DFT results

DFT-PBEsol run on rhombohedral La2InScO6 [R3] (remark: doubtful: the cell and its end members may not have kept one structure) finished: mixing energy relative to In3ScO6 and La3ScO6 in the R3 structure = -66.86 meV atom⁻¹
WC run on rhombohedral LaIn2ScO6 [R3] (remark: doubtful: it includes the strain energy of another functional's geometry) finished: mixing energy relative to In3ScO6 and La3ScO6 in the R3 structure = -3.526 meV atom⁻¹